Calculated properties

formula  space group  theory  formation energy from the elements [eV per atom]
BaMnIrO6  P312  r2SCAN meta-GGA  -1.8